Simulation summary

Crystal  Symmetry  System  Theory  Result
In4AlP2Sb3(100) slab  C2  9.7 Å film  HSE  calculated smallest direct gap 1.547 eV
Y5Ir3  Cc  -  r²SCAN  density of states within about 0.4 eV of the Fermi level 0.665 states/eV per atom